Calculated properties

We ran r2SCAN on Zr3CuAu2Al3 (space group P-62m) and found that its density of states at the Fermi level is 0.37 per eV per atom.
When Mg3Ir2In3 (space group P-62m) is calculated with r2SCAN, the compression modulus is 87 GPa.
We ran r2SCAN on Li4AlAsO6 (space group C2) and found that its E_above_hull is 60 meV atom⁻¹, its E_coh per atom is 4.80 eV atom⁻¹ and its density is 3.84 g/cm^3.
We ran r2SCAN on Ta6WRh (space group I4/mmm) and found that its electric field gradient Vzz at W is -32.8 ×10²¹ V/m², its asymmetry parameter of the electric field gradient at W is 0.00, its electric field gradient Vzz at Rh is 2.05 ×10²¹ V/m² and its asymmetry parameter of the electric field gradient at Rh is 0.00.
When Ag2ZnSnTe3S (space group Cm) is calculated with r2SCAN+rVV10, the Ag 4d partial density of states at the Fermi level per eV per Ag atom is 0.003, the Zn 3d partial density of states at the Fermi level per eV per Zn atom is 0.00, the Sn 5s partial density of states at the Fermi level per eV per Sn atom is 0.001, the Sn 5p partial density of states at the Fermi level per eV per Sn atom is 0.00, the Te 5s partial density of states at the Fermi level per eV per Te atom is 0.00 and the Te 5p partial density of states at the Fermi level per eV per Te atom is 0.012.
When MoNi2Pd (space group Pmmm) is calculated with r2SCAN, the wavelength of the dip in R(λ) is 640 nm and the reflectance at the local minimum of the reflection spectrum is 63 %.
When AgZn2Ga (space group R3m) is calculated with r2SCAN, the small-sphere absorption in water over the 400–700 nm range is 6.2 μm²/μm³ and the small-sphere absorption in water over the 700–1350 nm range is 2.0 μm²/μm³.
We ran HSE06 on K3Tl3AgBr8 (space group C2/m) and found that its calculated electronic band gap is 0.59 eV.
We ran r2SCAN on LiAgGa2Se4 (space group I-4) and found that its shear modulus is 19.0 GPa, its Young's modulus E is 50.3 GPa, its Poisson ratio (ν) is 0.32, its density is 4.91 g/cm^3, its bulk modulus (K) is 47.2 GPa and its universal anisotropic index is 0.85.
We ran r2SCAN+rVV10 on SrLaAgS3 (space group Pnma) and found that its second-order elastic constant C11 is 95.3 GPa, its second-order elastic constant C12 is 28.9 GPa, its second-order elastic constant C13 is 39.0 GPa, its second-order elastic constant C22 is 115 GPa, its second-order elastic constant C23 is 35.2 GPa and its second-order elastic constant C33 is 61.9 GPa.
We ran r2SCAN+rVV10 shifted to the HSE06 gap on Sr3GeSe4 (space group Pmm2) and found that its refractive index na at 589 nm is 3.02, its refractive index nb at 589 nm is 2.78 and its real part of the refractive index for E ∥ c at 589 nm is 2.53.
We ran r2SCAN on Ca8Al3 (space group P-1) and found that its per-atom electron population of the occupied Al(3p) states is 3.8 and its barycentre of the filled part of the Al 3p band referenced to the Fermi energy is -1.15 eV.